According to r2SCAN, interstitial lithium (Li(i)) in hexagonal gadolinium indate has a volume change on inserting one Li atom of 7.3 Å^3 and a change in total magnetization of the cell upon insertion of one Li atom of 0.04 Bohr magnetons.